We ran collision-limit rate theory on PW6B95-D3(BJ)//ωB97X-D3(BJ) on the gas-phase ligand exchange Ni(CH2CHCH2)Cp + In(CH3)3 → Ni(CH3)Cp + In(CH2CHCH2)(CH3)2 (remark: not checked against measurements; no saddle was found, and the real rate may be far lower; one step's saddle wasn't found in DFT; needs a change of spin, so may be far slower; another path, which needs no crossing of spins, may set the rate) and found that its upper-bound log10 k_inf (triplet pathway, T = 100 °C, k_inf in cm3 molecule-1 s-1) is -21.9, its upper-bound log10 k_inf (triplet pathway, T = 200 °C, k_inf in cm3 molecule-1 s-1) is -18.9, its upper-bound log10 k_inf (triplet pathway, T = 300 °C, k_inf in cm3 molecule-1 s-1) is -16.9 and its upper-bound log10 k_inf (triplet pathway, T = 400 °C, k_inf in cm3 molecule-1 s-1) is -15.5.

When O-vacancy defect in an a-In-Al-O film composition of In:Al = 2:1 (atomic) is calculated with HSE06 (remark: a learned potential made the glass; not checked against measurements), the σ_sites of the minimum single-hop vacancy hopping barrier, q = +2 is 0.30 eV.

We ran harmonic transition-state theory on rev-vdW-DF2 on the reaction SiH3CH3* → SiH2CH3* + H* on Ru/Si-terminated CsCl-type RuSi(110) precovered with 13.4 O per nm² (0.97 nm² cell) (remark: this method missed its lab check on clean surfaces' barriers; the surface itself rearranges; the layer rearranges into a lower form than its reference; it may split as it lands; the layer has a lower arrangement that the search missed; counts from the reactant's rearranged layer; the top may be too high, as its layer is in a higher form than the reactant's; may include a further rebuilding of the surface; the barrier may be too low, as DFT didn't follow the whole path) and found that its log₁₀ of the forward rate constant k_f (s⁻¹) at 200 °C is -4.1, its log₁₀ of the forward rate constant k_f (s⁻¹) at 300 °C is -1.5 and its log₁₀ of the forward rate constant k_f (s⁻¹) at 400 °C is 0.3.

When a substitutional Co impurity at the Si site (Co_Si) in zinc-blende Si0.5Ge0.5 (space group F-43m) (an ordered alloy, charge 0, spin 1/2, about C3v symmetry, nucleus: Co with 4 Ge at 2.35 to 2.40 Å, part of the defect and with the most spin) is calculated with DD-PBE0 on HSE06 geometries (remark: transition-metal guests' couplings missed their lab check; may be spin-contaminated; the orbital term is left out, and may be large), the isotropic HFC a_iso for cobalt-59 is -78.7 MHz and the anisotropic ⁵⁹Co hyperfine parameter b (A∥ = a + 2b) is 68.1 MHz.

We ran harmonic transition-state theory on RPBE//rev-vdW-DF2 on MoCl5* + SiI3* → MoCl4* + SiClI3* on the Si-terminated hexagonal MoSi2(10-11) surface (remark: the surface itself rearranges; an adsorbate has partly split; the path may rise further; a much lower path may exist; only an estimate, as no saddle converged) and found that its log10 of the forward rate coefficient in s⁻¹ per surface site at 200 °C, for unit coverages of the reactants is 0.0, its log10 of the forward rate coefficient in s⁻¹ per surface site at 300 °C, for unit coverages of the reactants is 2.3 and its log10 of the forward rate coefficient in s⁻¹ per surface site at 400 °C, for unit coverages of the reactants is 3.9.

When B on Si's site with added H near the interface of SiO2 on Si0.75Ge0.25(001) strained to Si (3.5 angstroms inside the Si0.75Ge0.25 from interface 1) is calculated with r²SCAN (remark: one site in one model; not checked against measurements), the ΔE_rxn for passivation at E_F = (E_C + E_V)/2 of Si0.75Ge0.25 (molecular H2 reservoir, negative = exothermic) is 0.63 eV.

We ran HISS on oxygen-vacancy–hydrogen complex near the interface of an amorphous La2O3 film on amorphous SiO2 (within non-crystalline La2O3, 3.1 Å from interface no. 1) (remark: one site in one model; shallow levels aren't counted; the passivant doesn't stay bonded at the defect; includes a wider rearrangement of the stack) and found that its q(E_F = E_VBM), a-La2O3 is 3 e and its thermodynamically stable charge state for E_F at the a-La2O3 CBM is -1 e.

We ran DD-r2SCAN on a substitutional Ti impurity at the Zn site (Ti_Zn) in cubic zinc sulphide (μ_tot(q = +1) = 1 μB, μ_tot(q = 0) = 2 μB) (remark: such values missed their lab check) and found that its vertical emission energy for radiative electron capture at charge state +1 is 1.53 eV, its vertical defect-to-conduction-band transition energy, initial charge 0 is 2.34 eV, its vertical emission energy for radiative hole capture at charge state 0 is 1.59 eV and its vertical optical ionization energy, hole to the valence band, initial charge state +1 is 2.40 eV.